Calculated properties

| Formula | Space group | Functional | Result |
|---|---|---|---|
| LiAuI2 | R-3m | r2SCAN shifted to the HSE06 gap+SOC | refractive index at 589 nm (across c) 1.98; refractive index at 589 nm (along c) 2.50 |
| Na3PrTm2S6 | C2/m | r2SCAN shifted to the HSE06 gap | refractive index at 589 nm (perpendicular to the ab plane) 2.22; refractive index at 589 nm (along a) 2.37; refractive index at 589 nm (along b) 2.37 |